ZrNiGe [P4/nmm] | rSCAN | formation energy from the elements: -0.80 eV per atom
HKPd2 [Fd-3m, #227] | rSCAN (remark: doubtful: it includes the strain energy of another functional's geometry) | formation energy from the elements: -0.22 eV per atom